Computed values

Crystal	Symmetry	System	Functional	Remark	Result
monoclinic SrCaLa2Pd4As4	C2/m	-	r²SCAN+SOC	doubtful: it includes the strain energy of another functional's geometry	energy of mixing from SrLaPd2As2 and CaLaPd2As2 in the P-3m1 structure 5.050 meV/atom
hexagonal La3CuAl3Si2	P-62m	-	PET-OMat-S (machine-learned potential)	-	volume 22 Å³/atom
hexagonal MgSn5	P-62m	-	PET-OMat-S (machine-learned potential)	-	volume 27 Å³/atom
BaBi2O4	C2/m	at 3 GPa	rVV10	-	volume 18 Å³/atom
tetragonal Zr3Cu	P4/mmm	-	PET-OMat-S (machine-learned potential)	-	volume 20 Å³/atom
tetragonal Ba2GaO3Br	P4/nmm	-	GW (G0W0 from PBE)	-	computed smallest direct gap 3.503 eV
BaBi2S2O4	C2	-	TASK	-	mean electron effective mass 0.49 m_e
rhombohedral KRb2Ag3Sb2	R-3m	-	WC	doubtful: it includes the strain energy of another functional's geometry	formation energy -0.3 eV/atom
rhombohedral LuCuO2	R-3m	-1% equibiaxial strain in (10-10)	BLYP	-	energy relative to the unstrained cell 2.485 meV/atom; mean in-plane stress, positive in tension -2.579 GPa
trigonal Zr2S2SeTe	P3m1	-	LDA	-	formation energy -1.4 eV/atom
Ba2LuAsO6	Fm-3m	-	SevenNet-l3i5+D3(BJ) (machine-learned potential)	-	bulk modulus 147 GPa
trigonal Pt3TeSSe4	P3m1	+1% equibiaxial strain in (0001)	HSE06+D3(BJ)	doubtful: it relaxed to a cell whose proportions differ from the given one's by over 8%	density of states within about 0.2 eV of the Fermi level 0.227 states/eV per atom; energy relative to the unstrained cell 2.648 meV/atom; mean in-plane stress, positive in tension 2.135 GPa
tetragonal LaZn3Ga	I4mm	-	r2SCAN	-	density 6.927 g/cm³; mean distance to the nearest neighbour 2.667 Å; lattice constant a 4.300 Å; lattice constant c 10.50 Å; mean distance from the Ga site to its 5 nearest neighbours 2.552 Å
Ni4MgSb	C2/m	-	SOGGA	-	density of states within about 0.2 eV of the Fermi level 0.708 states/eV per atom
tetragonal MgYPd2	P4/mmm	-	HSE06	-	lowest optical phonon at the zone centre (negative if imaginary) 95.07 cm⁻¹
tetragonal KCuO	I4/mmm	+3% equibiaxial strain in (001), other strain components zero	r2SCAN	without LO-TO splitting	highest zone-center phonon frequency 582 cm-1
hexagonal cobalt cyanamide (CoCN2)	P63/mmc	-	PET-OMat-S (machine-learned potential)	-	formation energy 0.2 eV/atom
Cd5S3Se2	I-4m2	+2% uniaxial strain along [001], other dimensions held	HSE06	-	computed band gap 1.7 eV
trigonal HfZrMoTe6	P3m1	-	rVV10	-	elastic constant C33 45.54 GPa; elastic constant C44 18.95 GPa; Poisson's ratio (Hill average) 0.238
SrZnInAl2	Imm2	-	PET-OMAD-S (machine-learned potential)	without LO-TO splitting	highest zone-center phonon frequency 312 cm-1
tetragonal SrZn2InGa	I4mm	-	HSEsol	-	density of states within about 0.2 eV of the Fermi level 0.318 states/eV per atom
rhombohedral MgCd2ZnO4	R3m	shear strain of +5.4% between the [0001] and [11-20] directions	HSE06	without LO-TO splitting	highest zone-center phonon frequency 615 cm-1
cubic Sr2ZrAlO6	Fm-3m	-	PBEsol	-	density of states within about 0.2 eV of the Fermi level 0.452 states/eV per atom; shear modulus (Hill average) 87.35 GPa; Young's modulus (Hill average) 222.1 GPa; elastic constant C11 298.8 GPa; elastic constant C12 93.24 GPa; elastic constant C44 78.36 GPa
orthorhombic Hg4BrCl5I2	Fmm2	-	PBEsol+D3(BJ)	doubtful: it includes the strain energy of another functional's geometry	energy of mixing from Hg2Br3I and Hg2Cl3I in the Pmm2 structure 4.041 meV/atom